{"compound": "MgScN", "space_group": "R3̄m, #166", "method": "r2SCAN meta-GGA", "E_form [eV per atom]": -0.78}
{"compound": "Hg2SeS4", "space_group": "C2", "method": "r2SCAN meta-GGA", "volume [Å^3/atom]": 26.3}
{"compound": "MoMn₄OsZn₂C", "space_group": "Pmmm, #47", "method": "revTPSS", "largest atom-resolved magnetic moment [μ_B]": 2.21, "μ_0M_s [T]": 0.93, "Fermi-level spin polarization magnitude [%]": 0.00, "E(lowest non-FM order) − E(FM) [meV per magnetic atom]": 24}
{"compound": "Sc₇Zr₂S₁₁", "space_group": "C2/m, #12", "method": "r2SCAN+rVV10", "D_calc [g cm⁻³]": 3.72, "formation energy with respect to competing phases [meV atom⁻¹]": 37, "energy of cohesion [eV per atom]": 5.90, "Fermi-level density of states [per eV per atom]": 0.33}